* Te7S2 [C2], temperature: 300, bands: hse06, carriers: holes, doping: 19: strained cells' levels (r²SCAN, without spin-orbit coupling) DP constant for holes 2.9 eV
* indium monosulfide [P63/mmc], temperature: 900, bands: hse06, carriers: holes, doping: 19: strained cells' levels (r²SCAN, without spin-orbit coupling) DP constant for holes 2.7 eV
* Mg3CdSb8 [C222]: strained cells' levels (r²SCAN, without spin-orbit coupling) DP constant for holes 1.6 eV
* KGaSb4 [Pnma], temperature: 600, bands: hse06, carriers: holes, doping: 19: strained cells' levels (r²SCAN, without spin-orbit coupling) DP constant for holes 2.6 eV
* ordered SnSe0.5S0.5 [Pmc21], temperature: 900, bands: hse06, carriers: holes, doping: 19: strained cells' levels (r²SCAN, without spin-orbit coupling) DP constant for holes 4.0 eV
* NaMgSb [P4/nmm], temperature: 900, bands: hse06, carriers: holes, doping: 19: strained cells' levels (r²SCAN, without spin-orbit coupling) DP constant for holes 3.2 eV
* K3HTe [Pm-3m], temperature: 900, bands: hse06, carriers: holes, doping: 19: strained cells' levels (r²SCAN, without spin-orbit coupling) DP constant for holes 2.2 eV
* Rb4Zn6Ga4SnSb12 [I-43m], temperature: 600, bands: hse06, carriers: holes, doping: 19: strained cells' levels (r²SCAN, without spin-orbit coupling) DP constant for holes 1.0 eV